Simulation summary

## MoReNi4 in No. 12, (100) surface plane, film thickness 7.6 Å
DFT (PBEsol) results
remark: doubtful: it includes the strain energy of another functional's geometry
surface energy: 3.2 J/m2